Simulation summary

With r²SCAN+rVV10 shifted to the HSE06 gap, we obtain for Tc2OsO8 (P-3m1, #164) a refractive index extrapolated to infinite wavelength of 5.09, an electronic dielectric constant of 25.9, a refractive index at 589 nm of 2.23, a long-wavelength refractive-index anisotropy of 2.464, a birefringence value (Δn) at λ = 589 nm of 1.814 and a direct optical absorption onset E_onset at 1 μm⁻¹ of 0.59 eV. Calculations on Ca2TeS (P63/mmc) with r²SCAN+rVV10 shifted to the HSE06 gap yield a refractive index extrapolated to infinite wavelength of 2.33, an electronic dielectric constant of 5.41, a refractive index at 589 nm of 2.48, a long-wavelength refractive-index anisotropy of 0.015, a birefringence value (Δn) at λ = 589 nm of 0.005 and a direct optical absorption onset E_onset at 1 μm⁻¹ of 3.10 eV. With r²SCAN shifted to the HSE06 gap, we obtain for AlHgF5 (Immm, #71) a refractive index extrapolated to infinite wavelength of 1.49, an electronic dielectric constant of 2.23, a refractive index at 589 nm of 1.50, a long-wavelength refractive-index anisotropy of 0.022, a birefringence value (Δn) at λ = 589 nm of 0.024 and an Abbe number Vd of 62. Calculations on VPO4·2H2O (P2_1/c, #14) with r²SCAN+U shifted to the HSE06 gap yield a refractive index extrapolated to infinite wavelength of 1.65, an electronic dielectric constant of 2.72, a refractive index at 589 nm of 1.67, a long-wavelength refractive-index anisotropy of 0.017, a birefringence value (Δn) at λ = 589 nm of 0.020 and an Abbe number Vd of 35.